With LDA, we obtain for Pb2TiSnO6 (#25) (biaxially strained by +0.75% in the (001) plane) a hole effective mass mh* harmonically averaged over directions of 0.549 m₀, an E(ε) − E(0) of 0.935 meV atom⁻¹ and an average in-plane stress (σxx + σyy)/2 (tensile > 0) of 1.603 GPa. Calculations on LaCa (P4/mmm) with PBEsol (remark: without LO-TO splitting) yield an ω_max(Γ) of 152 1/cm. With PBEsol, we obtain for Fe4STe3 (#25) (biaxially strained by +2% in the (100) plane) (remark: doubtful) a unit-cell parameter a of 3.552 Å, a b-axis length of 7.375 Å, a lattice parameter c of 6.325 Å, a density of 6.396 g/cm³, a ⟨dNN⟩ of 2.353 Å and a d_min(Te–first shell) of 2.487 Å. With PBE, we obtain for GaAl2N2P (#4) a density of 3.703 g/cm³, a ⟨dNN⟩ of 2.004 Å, a unit-cell parameter a of 5.858 Å, a b-axis length of 5.477 Å, a lattice parameter c of 5.866 Å and a lattice angle β of the conventional cell of 119.5 °. Calculations on CaPdCoSb2 (#115) with optB86b-vdW yield a magnetization M of 0.00 μ_B/atom. Calculations on a 2D form of Hf2SSe3 with HSE06 yield an ionization energy of 6.28 eV. Calculations on delafossite CuRhO2 (#166) (-1.6% uniaxial deformation along [1-100]) with r2SCAN yield a mean lateral strain ε_lat of 0.449 %. Calculations on Mn2PBr (#8) (-2% uniaxial deformation along [100]) with PBE yield a d_max from P to its first coordination shell of 2.466 Å and a mean lateral strain ε_lat of 0.525 %.